Simulation summary

| crystal | symmetry | system | theory | remark | result |
|---|---|---|---|---|---|
| Si(110) surface with each topmost Si atom bonded to one H atom | - | etch step (*Si)(*SiH)2SiBr + HCl(g) → (*Si)(*SiH)SiBrCl + *SiH2 (HCl breaking the Si-Si chain bond), simulation cell of 1.25 nm² | HSE06-D3(BJ)//r2SCAN+rVV10 | its k-points omit Γ, so the gap may be too wide | calculated gap of the thin slab with its surface states (before the step) 2.51 eV; highest occupied level of the slab (before the step, relative to vacuum) -5.71 eV; lowest unoccupied level of the slab (before the step, relative to vacuum) -3.20 eV; calculated gap of the thin slab with its surface states (after the step, with any gaseous product gone) 2.45 eV; highest occupied level of the slab (after the step, with any gaseous product gone, relative to vacuum) -5.83 eV; lowest unoccupied level of the slab (after the step, with any gaseous product gone, relative to vacuum) -3.37 eV |
| rutile germanium oxide | - | Mn-for-Ge substitution, charge 0, spin 3/2, about D2h symmetry, nucleus: O with 3 Ge at 1.88 to 1.91 Å, 3.93 Å from the atom with the most spin, mean of 8 alike | r2SCAN on HSE06 geometries | - | quadrupole coupling eQVzz/h of ¹⁷O 7.84 MHz; net spin on the atom (in its Voronoi cell) 0.002 electrons |
| magnesia (MgO) | - | pair made of H in an interstitial position and a Ga-for-Mg substitution, charge +1, spin 1/2, about C4v symmetry, nucleus: Mg with 6 O at 1.93 to 2.12 Å, 2.97 Å from the atom with the most spin | HSE06 | this charge is never the stable one; the isotropic part lacks core polarization | isotropic ²⁵Mg hyperfine coupling a -8.77 MHz; axial ²⁵Mg hyperfine coupling b (A∥ = a + 2b) -0.74 MHz |
| reaction Al(CH3CH(CH2)CH3)3* → Al(CH3CH(CH2)CH3)2* + CH3CH(CH2)CH3* on Al/Sc-terminated Al3Sc(111) precovered with 2.0 (MeCp) per nm² | - | in-plane cell area 2.03 nm² | r2SCAN+rVV10//rev-vdW-DF2 | the same calculation in rev-vdW-DF2 missed its lab check on clean surfaces' barriers; the surface itself rearranges | activation barrier from the adsorbed reactant 0.37 eV |
| gas-phase dissociation BMe2(SiMe3) → BMe(SiMe3) + CH3 | - | - | ωB97M-V//ωB97X-D3(BJ) | not checked against measurements | bond dissociation energy at 0 K 4.30 eV |
| zircon (ZrSiO4) | - | N-for-O substitution, charge state +2, total spin 1/2, approximate point group C1 | DD-PBE0 on HSE06 geometries | a lower, rearranged state exists | net spin on all the N atoms 0.81 electrons; net spin on all the O atoms 0.19 electrons; net spin on all the Si atoms 0.01 electrons; net spin on all the Zr atoms 0.00 electrons |
| Si vacancy with added H near the interface of nitrided SiO2 on 4H-SiC(11-20) | - | 2.2 Å deep in the 4H-SiC, measured from interface 1 | HSE06 | one site in one model; a nearby site is lower; a lower state of another sort isn't counted; not checked against measurements | binding energy (positive if bound) relative to a free H atom (charge -3 before and after) 4.50 eV; binding energy (positive if bound) relative to a free H atom (Fermi level at the CBM of 4H-SiC) 4.50 eV |
| ligand-exchange intermediate for MoH(O)2Cl(g) + BH3(g) → MoH2(O)2(g) + BH2Cl(g) | - | singlet state, old and new bonds both present | ωB97X-D3(BJ) | - | Mo-Cl distance (bond that the reaction breaks) 2.45 Å; Mo-Cl Mayer bond order (bond that the reaction breaks) 0.59; B-H distance (bond that the reaction breaks) 1.30 Å; B-H Mayer bond order (bond that the reaction breaks) 0.54; Mo-H distance (bond that the reaction forms) 1.86 Å; Mo-H Mayer bond order (bond that the reaction forms) 0.40 |
| tetragonal perovskite lead titanium oxide | - | Ce-for-Pb substitution | DD-RSH-CAM | not checked against measurements | emission width at 300 K (electron capture at charge +2) 0.71 eV |
| HfO2 | Pca21 | N on O's site, on the O site with 4 Hf neighbours at a mean 2.18 Å, net spin 0 μB at charge +7 and 1 μB at charge +6 | DD-r2SCAN | it has rearranged away from the named sites; a lower electronic state was found; one charge is never the lowest (negative U); an unsure charge correction; a lower structure may be missing; such values missed their lab check | relaxation energy (charge +7, from the geometry of charge +6) 2.71 eV; relaxation energy (charge +6, from the geometry of charge +7) 4.07 eV |
| the reaction H2O* → OH* + H* on Ir(111) precovered with 1.9 (MeCp) per nm² | - | 1.61 nm² cell | r2SCAN+rVV10//rev-vdW-DF2 | the same calculation in rev-vdW-DF2 missed its lab check on clean surfaces' barriers; it binds differently on the clean surface; the clean surface's cell may differ in width | energy of the transition state less that on the clean surface, both relative to the gas 0.01 eV |
| adsorbate-free Ru(0001) | - | band of the skeletal bend at CH bonded to two C and Ru (mixed with the bend of CH bonded to two C and Ru; the highest in wavenumber of 4 such; 2 modes per cell) at the reacting site after the step RuCp2 → C10H9Ru* + H* (RuCp2 dissociates at a C-H bond of a ring), in-plane cell area of 1.0 nm² | r2SCAN+rVV10 | the product may have lower forms | share of the named motion in the band 40 % |
| interstitial H near the interface of Si2N2O on Si(001) | - | 4.5 Å into the amorphous Si2N2O from interface 2, bonded to 1 N at charge +1, bonded to 1 N at charge -1 | HSE06 | one site in one model; its depth differs with its charge | net spin moment (charge state +1) 0.00 μB; length of the H atom's shortest bond, to N (charge state +1) 1.011 Å; intrinsic atomic orbital (IAO) charge of the H atom (charge state +1) 0.32 e |
| a-HfO2-coated MoS2 monolayer | - | Hf atom (bonded to 6 O at 1.96 to 2.30 Å; 1.9 Å from the defect's centre; 2.2 Å into the amorphous HfO2 from the interface) at an O vacancy (charge +2; 1.1 Å into the amorphous HfO2 from the interface) in a stack | HSE06 ΔSCF on HSE06+D3(BJ) geometries | atoms' shifts narrowly missed their lab check; one small model of the interface; the defect has rebonded away from its first site; the frozen core made Hf's shifts 21% too large in test molecules | core-level Hf 4f binding-energy shift (relative to the mean line inside the amorphous HfO2 without the defect) 0.74 eV |
| V on Ta's site in amorphous TaC | - | mean over sites | RPBE on r2SCAN geometries | not checked against measurements; a learned potential made the glass | substitution energy (against bulk V and bulk Ta) 0.40 eV |
| α-cristobalite SiO2(101) with 4.9 single silanols per nm² | - | band of the antisymmetric C-H stretch of CH3 bonded to Si (4 modes per cell) at the reacting site after the step O-H* + SiMe3(NEt2) → O-SiMe2(NEt2)* + CH4, 1.6 nm² cell | PBEsol | not checked against measurements; the product may have lower forms | infrared intensity (per cell, field normal to the surface) 5.1 km/mol |
| Cd_W in free-standing monolayer 2H-WS2 | - | - | r2SCAN+rVV10+SOC | such values missed their lab check | transition level above valence band (-1/-2) 2.02 eV; transition level below conduction band (-1/-2) -0.31 eV; transition level relative to the vacuum level (-1/-2) -3.71 eV |
| the gas-phase ligand exchange WHF5 + BH3 → WH2F4 + BH2F | - | - | PBE0-D3(BJ)//ωB97X-D3(BJ) (ωB97X-V for some structures) | not checked against measurements | transition-state enthalpy at 298 K (relative to the separated reactants, singlet path, step 2 of 2) -58.1 kJ/mol |
| cubic tantalum mononitride (TaN) | Fm-3m | free-standing [110] nanowire (d = 0.59 nm), Ta4N4 per period, 8 atoms in total | RPBE on rescaled r2SCAN geometries | - | density of states at the Fermi level 0.176 states/(eV atom) |
| gaseous Rh(NH2)3 | - | name: triamidorhodium | ωB97M-V//ωB97X-D3(BJ) | - | Rh 5s share of the extra electron's orbital in the relaxed anion 9 %; N 2s share of the extra electron's orbital in the relaxed anion 6 % |
| N-for-O substitution in amorphous Ga-Zn oxide with 1 Ga to every 1 Zn | - | - | HISS | a learned potential made the glass; not checked against measurements, and a related check on crystals missed; a single hole may be bound too weakly | standard deviation over sites of the transition level (+1/0) 0.47 eV; standard deviation over sites of the transition level (0/-1) 0.30 eV; standard deviation over sites of the transition level above valence band (+1/0) 0.41 eV; standard deviation over sites of the transition level above valence band (0/-1) 0.33 eV |
| slab model of the tetragonal ZrO2 (101) surface (P42/nmc, free-standing, 6 cation layers) | - | indexed on a 3.6 × 3.6 × 5.2 Å cell, with 2 H2O taken up on each face, doped with 1 Ge for Zr per 45 Å² cell, dopants in the outermost cation layer | LDA on r2SCAN+rVV10 geometries | the same calculation in r2SCAN+rVV10 missed its lab check | segregation energy from the film's middle (negative if favorable) -0.589 eV per Ge |
| hexagonal rhenium (Re) | P63/mmc | Fe diffusion by exchange with a vacancy, replacing rhenium, with a rhenium-site vacancy as its partner | PBEsol on r2SCAN geometries | - | magnetic moment of Fe (at the transition state) 0 μB |
| InGaZnO4 (space group R3m) doped with 3.1×10²¹ cm⁻³ Br on 6.25% of the O sites | - | Ga and Zn on distinct layers, neutral supercell dopants, site coordinated by 1 Ga + 3 Zn, host r2SCAN lattice constants, 3m site symmetry, SOC neglected | r²SCAN | not checked against measurements; the structure may be peculiar to so small a cell; the Fermi level is uncertain | Fermi level above the conduction band edge 1.776 eV |
| tetragonal iridium dioxide (IrO2) | P42/mnm | N hopping between interstitial positions, ground state N on an O site with the O atom pushed out, 1 bar N2, dilute limit, no compound formation | r2SCAN + harmonic transition-state theory | not checked against measurements | log10 of the permeability in atoms/(m s) (100 °C) -68.7; log10 of the permeability in atoms/(m s) (400 °C) -29.9; log10 of the permeability in atoms/(m s) (800 °C) -11.8 |
| the reaction SiF2I2* → SiFI2* + F* on Si-terminated Mo5Si3(110) | - | - | r2SCAN+rVV10//rev-vdW-DF2 | the same calculation in rev-vdW-DF2 missed its lab check; the path may rise further; only an estimate, as no saddle converged | activation barrier from the adsorbed reactant 0.17 eV; energy of the transition state relative to the gas-phase reactant -0.42 eV |
| HfZrO4 | Pc | Ga on Hf's site next to W on Hf's site, polar orthorhombic phase, Hf and Zr in alternate (001) planes, charge -1, spin 1, about C1 symmetry, nucleus: O with 1 W at 1.99 Å and 2 Zr at 2.03 to 2.14 Å, 1.99 Å from the atom with the most spin | PBEsol on HSE06 geometries | - | isotropic ¹⁷O hyperfine coupling a 2.04 MHz; axial ¹⁷O hyperfine coupling b (A∥ = a + 2b) 2.40 MHz; quadrupole coupling eQVzz/h of ¹⁷O -2.32 MHz; net spin on the atom (in its Voronoi cell) 0.072 electrons |
| V_O near the interfaces of SiO2 on polar-terminated Al0.25Ga0.75N | - | 4.4 Å into amorphous SiO2 from interface 1 (metal-polar Al0.25Ga0.75N(0001)/SiO2), site bonded to 2 Si | HSE06 | one site in one model; includes a wider rearrangement of the stack; not converged with the cell's size; this method missed its lab check | effective correlation energy U (charge +1) 0.68 eV |
| amorphous In-Ga-Zn oxide (In:Ga:Zn = 1:2:1) | - | O atom (bonded to 2 In and 1 Ga at 1.81 to 2.12 Å), defect-free, quenched sample 5 | LAK on r2SCAN geometries | such values missed their lab check; a learned potential made the glass | quadrupole coupling C_Q of ¹⁷O 4.15 MHz |
| amorphous In-Ga-Zn oxide (In:Ga:Zn = 4:2:3) | - | O atom (bonded to 3 In and 1 Zn; 3.73 Å from the defect) at an O vacancy with one H 3.5 Å away (charge -1; as H on metal; the missing O was bonded to 3 In and 1 Zn; the metals nearest to the vacant site are In at 1.9 Å, In at 2.2 Å, In at 2.2 Å, In at 2.4 Å and Zn at 2.9 Å) | HSE06 on r2SCAN geometries | such values missed their lab check; a learned potential made the glass; it may ionize in a larger cell; metals trap two of the electrons, and in HSE06 such forms are almost never as stable as charge +1 | quadrupole coupling C_Q of ¹⁷O -1.85 MHz |
| water-phase oxidation of Si-Si in the silicon model cluster SiH2(OH)-SiH3 by peroxyacetic acid with HF | - | multi-step oxidation pathway, 3 extra explicit waters, 1 mol L⁻¹ pre-associated etchant | PBE0-D3(BJ)/SMD//B3LYP-D4 | this method missed its lab check | Gibbs energy of the reactant complex relative to the separated reactants (25 °C) 17.7 kJ/mol; Gibbs energy of the first transition state relative to the separated reactants (Si-O forms and H transfer, 25 °C) 64.5 kJ/mol; Gibbs energy of the intermediate relative to the separated reactants (adduct, 25 °C) 62.5 kJ/mol; Gibbs energy of the second transition state relative to the separated reactants (Si-O forms, Si-Si breaks, O-O breaks and 3 H transfers, 25 °C) 71.2 kJ/mol; Gibbs energy of the product complex relative to the separated reactants (25 °C) -503.0 kJ/mol |
| layered hexagonal (held flat) Al0.67Sc0.33N with P on 2.08% of the anion sites | - | stress-free, one quasi-random Al32Sc16PN47 cell | PBEsol | the same calculation in HSE06 missed its lab check | calculated band gap (counting any defect levels) 1.2 eV |